According to PBEsol, the (100) facet of sodium zinc antimonide (NaZnSb) in P4/nmm (film thickness 4.4 Å) has a CBM depth below vacuum of 2.93 eV.